Simulation summary

AlCl2 (Pnna), same cell size and shape as GaCl2 | PBEsol | average nearest-neighbour interatomic distance: 2.284 Å | average Al-site bond length (first coordination sphere): 2.806 Å
HfSnS4 (C2/m), same cell size and shape as TiSnS4 | PBE+D3(BJ) | average nearest-neighbour interatomic distance: 2.520 Å | mean Hf-site bond distance (CN = 6): 2.532 Å
Sc3InN4 (C2/m), +1.5% uniaxial strain along [001], other dimensions held | PBE | average nearest-neighbour interatomic distance: 2.252 Å | minimum first-shell distance around N: 2.206 Å | longest N–X distance (X = first-shell neighbor): 2.354 Å
In2Al3P5 (Imm2), +2% biaxial strain in the (100) plane, other dimensions held | PBEsol | average nearest-neighbour interatomic distance: 2.430 Å | minimum first-shell distance around P: 2.393 Å | longest P–X distance (X = first-shell neighbor): 2.583 Å
CdS (R-3m), same cell size and shape as MnS | PBE | average nearest-neighbour interatomic distance: 2.565 Å | mean Cd-site bond distance (CN = 6): 2.565 Å
Nb4ZrN5 (Immm), same cell size and shape as Hf4ZrN5 | PBE | average nearest-neighbour interatomic distance: 2.246 Å | mean Nb-site bond distance (CN = 6): 2.283 Å
Ni3Sn2Bi2 (Cm), -3% biaxial strain in the (010) plane, other dimensions held | PBEsol | average nearest-neighbour interatomic distance: 2.573 Å | minimum first-shell distance around Bi: 2.566 Å | longest Bi–X distance (X = first-shell neighbor): 2.735 Å
CdBr2, freestanding sheet, same cell size and shape as HgBr2 | r²SCAN | average nearest-neighbour interatomic distance: 2.627 Å | vertical height h between the lowest and highest atoms: 3.223 Å | mean Cd-site bond distance (CN = 4): 2.627 Å
ordered GaSe0.5S0.5, freestanding sheet | PBEsol | average nearest-neighbour interatomic distance: 2.408 Å | vertical height h between the lowest and highest atoms: 4.728 Å | a-axis lattice constant: 3.671 Å | mean Ga-site bond distance (CN = 4): 2.417 Å
Ba2ZrTaO6 (P4/mmm), ε = +2% along [100], all other strain components zero | PBE | average nearest-neighbour interatomic distance: 2.251 Å | minimum first-shell distance around O: 2.029 Å | longest O–X distance (X = first-shell neighbor): 2.158 Å
W2MoO9 (P-3m1), biaxially strained by +1.5% in the (0001) plane, cell otherwise fixed | PBEsol | average nearest-neighbour interatomic distance: 1.915 Å | minimum first-shell distance around Mo: 1.913 Å | longest Mo–X distance (X = first-shell neighbor): 1.913 Å
GeC, freestanding sheet, uniaxially strained by +1.6% along a shortest lattice vector, transverse dimensions unchanged | PBEsol | average nearest-neighbour interatomic distance: 1.877 Å | vertical height h between the lowest and highest atoms: 0.000 Å | minimum first-shell distance around Ge: 1.877 Å | longest Ge–X distance (X = first-shell neighbor): 1.885 Å